Calculations on AgSeO3 in #2 with rev-vdW-DF2 yield a ΔH_f of -0.55 eV atom⁻¹.
With RPA@r²SCAN, we obtain for V3Cr3W2 in C2 a ΔH_f of -0.04 eV atom⁻¹.
With PBEsol, we obtain for LaCrCl6 (lanthanum chromium chloride) in #225 a ΔH_f of -1.65 eV atom⁻¹.
Calculations on Pt5Ge2 (platinum germanide) in #15 with r2SCAN yield a ΔH_f of -0.36 eV atom⁻¹.
With r2SCAN, we obtain for CdHg3BeSTe4 in #6 a ΔH_f of -0.27 eV atom⁻¹.
With AM05, we obtain for Zr6RuTeSe in #174 a ΔH_f of -0.70 eV atom⁻¹.
With LDA, we obtain for Lu5Sc3C6 (lutetium scandium carbide) in #1 (remark: doubtful: it includes the strain energy of another functional's geometry) a ΔH_f of -0.43 eV atom⁻¹.
Calculations on intermetallic VWMoRu in #216 with HSE06 (remark: doubtful: it includes the strain energy of another functional's geometry) yield a ΔH_f of -0.11 eV atom⁻¹.
With r2SCAN, we obtain for PtS (platinum monosulfide) in #84 a ΔH_f of -0.51 eV atom⁻¹. As measured, PtS (cooperite, P42/mmc) has a formation enthalpy of -81.6 kJ/mol.
With vdW-DF-C09, we obtain for TiO2 (titania) in #194 (remark: doubtful: it includes the strain energy of another functional's geometry) a ΔH_f of -3.11 eV atom⁻¹. Measurements on TiO2 (phase not stated) find a formation enthalpy of -912 kJ/mol (298 K).
With LAK, we obtain for Mg6Te5Se in #12 a ΔH_f of -0.85 eV atom⁻¹.
With r2SCAN, we obtain for CsVN2 (cesium vanadium nitride) in #227 a ΔH_f of -1.00 eV atom⁻¹.
Calculations on Cd2HgTe3 (cadmium mercury telluride) in #44 with r2SCAN yield a ΔH_f of -0.44 eV atom⁻¹.
With SOGGA, we obtain for intermetallic La2Zn7Ag in #38 a ΔH_f of -0.26 eV atom⁻¹.
With HSE06, we obtain for V5Se3S in #8 (remark: doubtful: it includes the strain energy of another functional's geometry) a ΔH_f of -0.84 eV atom⁻¹.
With HSE06, we obtain for CdHg2Te3 (cadmium mercury telluride) in #25 a ΔH_f of -0.39 eV atom⁻¹.